Ag2MgSnCl6 (space group R3) by PET-MAD-S 1.6 (machine-learned potential) -> elastic modulus C44 10.60 GPa, Poisson's ratio from the Hill-averaged bulk and shear moduli 0.394, isotropic aggregate VP 3.643 km/s, transverse acoustic velocity vT in polycrystalline form 1.526 km/s, θD from the mean sound velocity 176.4 K
HfTiSi (space group I4/mmm) by PET-OMat-S (machine-learned potential) -> lowest zone-centre optic mode frequency (negative when imaginary) 101.7 cm-1
Hf3NbBi2P2 (space group P3m1), in the Hf3ZrBi2P2 lattice by HSE06 -> computed band gap Eg 0.00 eV
MgLiCuSnS4 (space group I-4), +1% biaxial strain in the (001) plane by RS-DDH+SOC -> computed band gap Eg 2.47 eV
C (space group Fd-3m), +1.5% shear strain between [110] and [001] by SCC-DFTB (tight binding) -> strain energy per atom 2.518 meV atom⁻¹, shearing stress (τ) 9.557 GPa
Cs2Au6Se3S (space group Cm) by RS-DDH -> computed band gap Eg 2.51 eV
NiGaSn (space group F-43m) by SevenNet-l3i5 (machine-learned potential) -> compression modulus 88 GPa
RuIrNi2Al4 (space group Pmm2) by HSEsol -> N(E) within ~0.2 eV of EF 0.298 states/eV per atom
LaFeCo2 (space group R-3m) by PBEsol -> average volume per atom 16.9 Å³/atom
BeMg4S4Te (space group R3m) by r2SCAN+D4 -> average volume per atom 22.7 Å³/atom
Sn7Ge3PbSi (space group P3m1), at 4.5 GPa by r²SCAN -> lowest zone-centre optic mode frequency (negative when imaginary) 24.17 cm-1
LaAlCl6 (space group Fm-3m) by PET-MAD-S 1.6 (machine-learned potential) -> lowest zone-centre optic mode frequency (negative when imaginary) -59.97 cm-1